Calculated properties

Within r²SCAN+rVV10, LiZn4Ga (space group P2_1/m) is found to have an elongation of the equilibrium crystal habit of 1.01, an equilibrium crystal shape (ECS) flatness of 1.19, a Wulff area fraction of the main facet family of 24 %, a Wulff-averaged surface energy of 0.87 J m-2, a formation energy of a 5-nanometer particle of -0.009 eV/atom and a sphericity of the Wulff shape of 0.92.
MgHf3N (space group Cmcm) was studied in DFT (r2SCAN), where its elongation of the equilibrium crystal habit equals 1.14, its equilibrium crystal shape (ECS) flatness equals 1.13, its Wulff area fraction of the main facet family equals 22 %, its Wulff-averaged surface energy equals 1.79 J m-2, its formation energy of a 5-nanometer particle equals -0.488 eV/atom and its sphericity of the Wulff shape equals 0.94.
NaIn7Sb7 (space group P3m1) was studied in r²SCAN+rVV10, where its elongation of the equilibrium crystal habit equals 1, its equilibrium crystal shape (ECS) flatness equals 1.5, its Wulff area fraction of the main facet family equals 55 %, its Wulff-averaged surface energy equals 0.44 J m-2, its formation energy of a 5-nanometer particle equals -0.090 eV/atom and its sphericity of the Wulff shape equals 0.82.
Within r²SCAN+D4, SbTe2 (space group P3m1) is found to have an elongation of the equilibrium crystal habit of 1.
Within DFT (r2SCAN), corundum-type Ga2O3 (remark: with most of the surface rearranged) is found to have an elongation of the equilibrium crystal habit of 1, an equilibrium crystal shape (ECS) flatness of 1.15, a Wulff area fraction of the main facet family of 57 %, a Wulff-averaged surface energy of 1.43 J m-2, a formation energy of a 5-nanometer particle of -1.959 eV/atom and a sphericity of the Wulff shape of 0.94.
Within DFT (r2SCAN), Ti7Ta2Sn2C6As2 (space group P2/m) is found to have an elongation of the equilibrium crystal habit of 1.08, an equilibrium crystal shape (ECS) flatness of 2.49, a Wulff area fraction of the main facet family of 58 %, a Wulff-averaged surface energy of 1.14 J m-2, a formation energy of a 5-nanometer particle of -0.726 eV/atom and a sphericity of the Wulff shape of 0.74.
Within r²SCAN+rVV10, CuHg2GaTe4 (space group I-42m) is found to have an elongation of the equilibrium crystal habit of 1, an equilibrium crystal shape (ECS) flatness of 1.13, a Wulff area fraction of the main facet family of 37 %, a Wulff-averaged surface energy of 0.36 J m-2, a formation energy of a 5-nanometer particle of -0.138 eV/atom and a sphericity of the Wulff shape of 0.93.
Within r²SCAN+rVV10, La2O (space group P4/mmm) is found to have an elongation of the equilibrium crystal habit of 1.06, an equilibrium crystal shape (ECS) flatness of 1, a Wulff area fraction of the main facet family of 30 %, a Wulff-averaged surface energy of 0.96 J m-2, a formation energy of a 5-nanometer particle of -1.883 eV/atom and a sphericity of the Wulff shape of 0.94.